Computed values

aqueous conversion of [WO2(C7H4O3)(OH)(H2O)]⁻ (distorted octahedral, singlet, ligand bound by 1 carboxyl O and 1 phenolic O) to [WO2(C7H5O3)(OH)2]⁻ (trigonal bipyramidal, singlet, ligand bound by 1 carboxyl O, protonated at phenolic O), balanced by liquid water; ligand, in any protonation state: salicylate; LC-ωPBE-D3(BJ)/SMD//B3LYP-D4 with no outer waters (remark: not checked against measurements); ΔG⦵ at 25 °C 8.6 kJ/mol
aqueous conversion of [Bi(NH3)3(H2O)5]³⁺ (distorted dodecahedral, singlet) to [Bi(NH3)3(H2O)2]³⁺ (square pyramidal, singlet), any H2O consumed or released counted as liquid water; ωB97M-V/SMD//B3LYP-D4 with no outer waters (remark: not checked against measurements); ΔG⦵ at 25 °C -4.0 kJ/mol
aqueous conversion of [WOF4(H2O)]⁻ (distorted octahedral, doublet) to [WOF4]⁻ (square pyramidal, doublet), any H2O consumed or released counted as liquid water; ωB97M-V/SMD//B3LYP-D4 with no outer waters (remark: not checked against measurements); ΔG⦵ at 25 °C 12.4 kJ/mol
aqueous conversion of [Pb(C4H5O6)(H2O)3]⁺ (seesaw, singlet, ligand bound by 1 carboxyl O, protonated at alcohol O ×2 and carboxyl O) to [Pb(C4H5O6)(H2O)2]⁺ (pyramidal, with the ion at the apex, singlet, ligand bound by 1 alcohol OH and 1 carboxyl O, protonated at alcohol O, carboxyl O and coordinated alcohol O), balanced by liquid water; ligand, in any protonation state: L-tartrate; ωB97M-V/SMD//B3LYP-D4 with 12 explicit outer waters and a learned potential's vibrations (remark: not checked against measurements; unsure by about 10 kJ/mol); ΔG⦵ at 25 °C 8.0 kJ/mol
aqueous conversion of [Ce(C6H4NO2)(H2O)7]²⁺ (capped square antiprismatic, doublet, ligand bound by 1 carboxyl O and 1 ring N) to [Ce(C6H4NO2)(H2O)5]²⁺ (pentagonal bipyramidal, doublet, ligand bound by 1 carboxyl O and 1 ring N), balanced by liquid water; ligand, in any protonation state: picolinate; ωB97M-V/SMD//B3LYP-D4 with no outer waters (remark: not checked against measurements); ΔG⦵ at 25 °C 8.2 kJ/mol
aqueous conversion of [TeO(C2HO4)2(OH)3]⁻ (octahedral, singlet, ligand bound by 2 carboxyl O, protonated at carboxyl O ×2) to [Te(C2O4)2(OH)3]⁻ (octahedral, singlet, ligand bound by 3 carboxyl O), balanced by liquid water; ligand, in any protonation state: oxalate; PBE0-D3(BJ)/SMD//B3LYP-D4 with no outer waters (remark: not checked against measurements); ΔG⦵ at 25 °C -1.6 kJ/mol
aqueous conversion of [Co(C6H6O7)(H2O)3]⁺ (octahedral, singlet, ligand bound by 1 alcohol OH and 2 carboxyl O, protonated at carboxyl O and coordinated alcohol O) to [Co(C6H7O7)(OH)(H2O)2]⁺ (octahedral, quintet, ligand bound by 1 alcohol OH and 2 carboxyl O, protonated at carboxyl O ×2 and coordinated alcohol O), balanced by liquid water; ligand, in any protonation state: citrate; LC-ωPBE-D3(BJ)/SMD//B3LYP-D4 with no outer waters (remark: not checked against measurements; a species may have a lower form); ΔG⦵ at 25 °C 59.1 kJ/mol
aqueous conversion of [La(C3H2O4)(OH)(H2O)6] (distorted dodecahedral, singlet, ligand bound by 1 carboxyl O) to [La(C3H2O4)(OH)(H2O)3] (octahedral, singlet, ligand bound by 2 carboxyl O), balanced by liquid water; ligand, in any protonation state: malonate; ωB97M-V/SMD//B3LYP-D4 with no outer waters (remark: not checked against measurements); ΔG⦵ at 25 °C -6.9 kJ/mol
aqueous conversion of [Ge(H2PO4)2(OH)3]⁻ (trigonal bipyramidal, singlet, ligand bound by 2 phosphoryl O, protonated at phosphoryl O ×4) to [Ge(HPO4)(H2PO4)(OH)2(H2O)]⁻ (trigonal bipyramidal, singlet, ligand bound by 2 phosphoryl O, protonated at phosphoryl O ×3), balanced by liquid water; ligand, in any protonation state: phosphate; LC-ωPBE-D3(BJ)/SMD//B3LYP-D4 with no outer waters (remark: not checked against measurements); ΔG⦵ at 25 °C -0.6 kJ/mol
aqueous conversion of [Sn(NH2OH)(OH)(H2O)2]⁺ (distorted seesaw, singlet, ligand bound by 1 O on N, protonated at amine N) to [Sn(NH2OH)(OH)(H2O)]⁺ (trigonal pyramidal, singlet, ligand bound by 1 O on N, protonated at amine N), balanced by liquid water; ligand, in any protonation state: hydroxylamine; r²SCAN-D4/SMD//B3LYP-D4 with no outer waters (remark: not checked against measurements); ΔG⦵ at 25 °C -1.4 kJ/mol
aqueous conversion of [Fe(C10H12N2O8)(OH)]²⁻ (distorted pentagonal bipyramidal, sextet, ligand bound by 2 amine N and 4 carboxyl O) to [Fe(C10H12N2O8)(OH)]²⁻ (octahedral, sextet, ligand bound by 2 amine N and 3 carboxyl O), ligand, in any protonation state: ethylenediaminetetraacetate; ωB97M-V/SMD//B3LYP-D4 with no outer waters (remark: not checked against measurements); ΔG⦵ at 25 °C -6.6 kJ/mol
aqueous conversion of [Ge(H3SiO4)(H2O)3]⁺ (seesaw, singlet, ligand bound by 1 O, protonated at O ×3) to [Ge(H3SiO4)(H2O)2]⁺ (trigonal pyramidal, singlet, ligand bound by 1 O, protonated at O ×3), balanced by liquid water; ligand, in any protonation state: silicate; LC-ωPBE-D3(BJ)/SMD//B3LYP-D4 with no outer waters (remark: not checked against measurements); ΔG⦵ at 25 °C -8.4 kJ/mol
aqueous conversion of [In(C5H7O2)2(H2O)2]⁺ (octahedral, singlet, ligand bound by 4 carbonyl O) to [In(C5H7O2)2(H2O)3]⁺ (capped trigonal prismatic, singlet, ligand bound by 4 carbonyl O), balanced by liquid water; ligand, in any protonation state: acetylacetonate; LC-ωPBE-D3(BJ)/SMD//B3LYP-D4 with no outer waters (remark: not checked against measurements); ΔG⦵ at 25 °C 27.0 kJ/mol
aqueous conversion of [In(C2HO4)(H2O)5]²⁺ (octahedral, singlet, ligand bound by 1 carboxyl O, protonated at carboxyl O) to [In(C2HO4)(H2O)4]²⁺ (octahedral, singlet, ligand bound by 2 carboxyl O, protonated at carboxyl O), balanced by liquid water; ligand, in any protonation state: oxalate; r²SCAN-D4/SMD//B3LYP-D4 with no outer waters (remark: not checked against measurements); ΔG⦵ at 25 °C 3.4 kJ/mol
the aqueous conversion of [Sn(NH3)(H2O)4]²⁺ (roughly square pyramidal, singlet) to [Sn(NH3)(H2O)3]²⁺ (seesaw, singlet), balanced by liquid water; r²SCAN-D4/SMD//B3LYP-D4 with no outer waters (remark: not checked against measurements); ΔG⦵ at 25 °C -0.5 kJ/mol
aqueous conversion of [RuO2(C6H6O7)(H2O)] (trigonal bipyramidal, triplet, ligand bound by 1 alcohol O and 1 carboxyl O, protonated at carboxyl O ×2) to [RuO(C6H6O7)(OH)2(H2O)] (octahedral, singlet, ligand bound by 1 alcohol O and 1 carboxyl O, protonated at carboxyl O ×2), balanced by liquid water; ligand, in any protonation state: citrate; r²SCAN-D4/SMD//B3LYP-D4 with no outer waters (remark: not checked against measurements); ΔG⦵ at 25 °C 8.8 kJ/mol